Simulation summary

crystal	space group	case	theory	net spin moment of the cell [μB]	largest spin moment on one atom [μB]
K2Mo2O7	P-1	F substituting for O (site 3 of 7), 1 in 28	LDA	1	0.871
CaMg₂MnSe₄	Fmmm, #69	phosphorus-for-selenium substitution (next to 1 Ca, 4 Mg and 1 Mn), 1/16 substitution	SCAN+rVV10	1	4.398